Calculated properties

crystal	symmetry	system	method	remark	result
In₇Te	Fm3̄m	neutral In interstitial, 32-atom cell, Te-rich	PET-MAD-S 1.6 (machine-learned potential)	-	E_form 0.83 eV
Cd₃Se₂Te₃Zn₂(100) surface	Imm2	8.7 Å film	HSE06 hybrid DFT	-	E_surf 0.22 J m-2
Cd₃Hg₂Se₄Te	P1	Al incorporated on the Hg sublattice (next to 2 Se and 2 Te), 1 in 6	HSE06 hybrid DFT	-	theoretical largest E_g near the Fermi energy 0.754 eV; theoretical occupied-unoccupied gap 0.000 eV
C₂Hf₃N	P3̄m1	neutral N vacancy, 54-atom cell	HSE06 hybrid DFT	-	D(E) averaged from about 0.4 eV below to about 0.4 eV above E_F 0.131 states/eV per atom
Ag₂BBaSe₄	I4̄2m	Al incorporated on the B sublattice, 1 in 4	DFT (PBEsol)	-	D(E) averaged from about 0.4 eV below to about 0.4 eV above E_F 0.330 states/eV per atom
stibnite antimony trisulfide	-	-	DFT-LDA	-	m_h* (harmonic average over directions) 0.705 m_0
CdMg₃S₂Se₂	Cmm2	-	r2SCAN meta-GGA	-	theoretical largest E_g near the Fermi energy 2.750 eV; theoretical occupied-unoccupied gap 2.750 eV
AgCu(100) surface	P4/nmm	4.3 Å film	EAM (force field)	-	E_surf 1.19 J m-2
AuCuIn	I4mm	-	MS-PBEl	doubtful: it includes the strain energy of another functional's geometry	heat of formation -0.09 eV/atom
ordered Sn₀.₅Ge₀.₄Si₀.₁	Cm	Sb incorporated on the Sn sublattice (site 5 of 5), 10% Sb	r2SCAN meta-GGA	-	unit cell dimension a 14.29 Å; lattice parameter b 4.351 Å; lattice parameter c 10.58 Å; doped-site bond distance d_avg, averaged over the 4 nearest neighbours 2.717 Å; relative change in volume per atom 1.454 %
2H-molybdenum diselenide	-	-	PBEsol+DMFT	-	largest long-lived d-shell local moment in the paramagnetic state 0.024 μB; largest equal-time local magnetic moment of any d shell 1.756 μB
Ir₃Ni(110) surface	P4/mmm	3.8 Å film	r²SCAN+rVV10	-	D(E) averaged from about 0.2 eV below to about 0.2 eV above E_F 1.754 states/eV per atom
CaIr₂Sn₂(110) surface	P4/nmm	4.4 Å film	HSE06 hybrid DFT	-	theoretical VBM–CBM gap 0.00 eV
Bi₃Ga₃InP	Amm2	-	r2SCAN meta-GGA	-	average volume per atom 30.2 Å3/atom
Nb5Au2	I4/mmm	neutral O interstitial, 35-atom cell	vdW-DF2	-	D(E) averaged from about 0.4 eV below to about 0.4 eV above E_F 0.850 states/eV per atom
Al₂AuTi	P4/mmm	neutral Au vacancy, 32-atom cell, from the pure elements	r²SCAN+SOC	-	E_form 2.76 eV
CaFeRuSi₂	I4̄m2	-	HSE06 hybrid DFT	-	D(E) averaged from about 0.4 eV below to about 0.4 eV above E_F 0.331 states/eV per atom
O₈TiVW₂(010) surface	Imm2	10.1 Å film	r2SCAN meta-GGA	-	magnetic moment 0.16 μB per atom
CdIn₇Se₈	P6̄m2	close pair	GAM	doubtful: it includes the strain energy of another functional's geometry	energy change ΔE on forming the pair from isolated defects -0.994 eV
nickel molybdate (NiMoO₄)	Cmcm	(110)-oriented surface, 4.7 Å film	r²SCAN+rVV10	-	largest local magnetic moment (spin contribution) 1.645 μB
AgAlRuTi	I4̄m2	-	AM05	doubtful: it includes the strain energy of another functional's geometry	heat of formation -0.27 eV/atom
RuCoGa2	Fm-3m	(110) surface, 8.3 Å film	DFT-LDA	-	D(E) averaged from about 0.2 eV below to about 0.2 eV above E_F 1.047 states/eV per atom
half-Heusler BiNiZr	-	Pt incorporated on the Ni sublattice, 1 in 8	AM05	doubtful: it includes the strain energy of another functional's geometry	ΔE_sub -0.46 eV
Y3Sn4	Cmcm	-	DFT (PBEsol)	-	D(E) averaged from about 0.4 eV below to about 0.4 eV above E_F 0.401 states/eV per atom